Computed values

- CdSe [Fm-3m]: PBEsol density 7.104 g/cm³, mean distance to the nearest neighbour 2.818 Å, lattice constant a 5.635 Å, shortest distance from Cd to another atom 2.818 Å [expt.: CdSe (cadmoselite, wurtzite type, P63mc): density 5.66 g/cm³ (X-ray density)]
- Ta [Im-3m], +1% biaxial strain in the (001) plane: PBEsol resistivity times mean free path, ρλ (in the basal plane) 4.243 10⁻¹⁶ Ω m², resistivity times mean free path, ρλ (along c) 4.015 10⁻¹⁶ Ω m², energy relative to the unstrained cell 2.354 meV/atom, mean in-plane stress, positive in tension 2.288 GPa
- ScLiS2 [P3m1]: PBE0 calculated smallest direct gap 4.504 eV
- ClNa: PBE electron effective mass 0.40 m_e